Computed values

When substitutional Al on the Ge site in LiGaGe2N4 (space group I-4, #82) is calculated with the study of a defect (r2SCAN, against HSE06's band edges, with one trapped carrier's self-interaction removed), the formation energy of the dopant with the Fermi level at midgap is 1.14 eV.

We ran the study of a defect (r2SCAN, against HSE06's band edges, with one trapped carrier's self-interaction removed) on Li on Zn's site in Zn2PI (space group I-42d) and found that its formation energy of the dopant with the Fermi level at midgap is 1.14 eV.

We ran the study of a defect (r2SCAN, against HSE06's band edges, with one trapped carrier's self-interaction removed) on substitutional Ca on the La site in SrLa2O4 (space group Pnma, #62) and found that its formation energy of the dopant with the Fermi level at midgap is -0.29 eV.

We ran the study of a defect (r2SCAN, against HSE06's band edges, with one trapped carrier's self-interaction removed) on B on Si's site in BaSnSi5N8 (space group Pmn21) and found that its formation energy of the dopant with the Fermi level at midgap is 1.04 eV.